Calculations on LaCuTe₂ (lanthanum copper telluride) (space group P3m1, no. 156) with HSE06 yield a theoretical least direct gap of 1.85 eV.
Calculations on intermetallic NbPtAu (space group Pmmn, no. 59) with PBEsol yield a density of 16.59 g/cm³ and a states at Fermi level of 0.45 per eV per atom.
Calculations on PbSiO₄ (space group I4₁/amd, no. 141) with r²SCAN yield a volume of 12 Å³/atom.
With r²SCAN, we obtain for HfMoSb (hafnium molybdenum antimonide) (space group I4/mmm, no. 139) a density of 10.39 g/cm³, a cohesive energy of 5.22 eV/atom and a states at Fermi level of 0.17 per eV per atom.
With r²SCAN, we obtain for intermetallic ThRhPd₂ (space group P4/mmm, no. 123) a volume of 18 Å³/atom.
Calculations on CsY₄Se₅ (cesium yttrium selenide) (space group R3̄m, no. 166) (no spin) with r2SCAN+rVV10 yield a density of 5.50 g/cm³, a cohesive energy of 5.21 eV/atom and a states at Fermi level of 0.403 per eV per atom.
With r2SCAN+rVV10, we obtain for NaLaOsH₆ (sodium lanthanum osmium hydride) (space group P3m1, no. 156) a formation energy of -0.5 eV/atom.
With PBEsol, we obtain for intermetallic Y₂ScMg₂Ga (space group P4/mmm, no. 123) a magnetic moment of 0.0 μB/atom.
With r²SCAN, we obtain for Li₂Ra₂MoO₆ (lithium radium molybdenum oxide) (space group R3̄m, no. 166) a density of 7.12 g/cm³, an energy above competing phases of -14 meV/atom and a cohesive energy of 5.14 eV/atom.
Calculations on intermetallic LiZrIr₂ (space group P6₃/mmc, no. 194) with r²SCAN yield a density of 12.26 g/cm³, a cohesive energy of 5.83 eV/atom and a states at Fermi level of 1.10 per eV per atom.
With PBEsol, at 300 K with vibrations, we obtain for DyTaN₂ (dysprosium tantalum nitride) (space group P6₃/mmc, no. 194) a volume at 300 K with vibrations by PBEsol of 11.92 Å³ per atom.
Calculations on Li₁₅Mg₆Cu₁₅Sb₄ (lithium magnesium copper antimonide) (space group R3̄m, no. 166) with PBEsol yield a volume of 16 Å³/atom.